Computed values

Within LAK on r2SCAN geometries, an O atom (bonded to 4 In; 2.78 Å from the defect) at an O vacancy with one H 2.6 Å away (charge -1; as H on metal; the missing O was bonded to 4 In; the metals nearest to the vacant site are In at 1.8 Å, In at 2.1 Å, In at 2.3 Å, In at 3.0 Å and In at 3.9 Å) in In2O3 in the amorphous state (remark: such values missed their lab check; a learned potential made the glass; it may ionize in a larger cell; metals trap two of the electrons, and in HSE06 such forms are almost never as stable as charge +1) is found to have a NQCC C_Q for ¹⁷O of 2.97 MHz.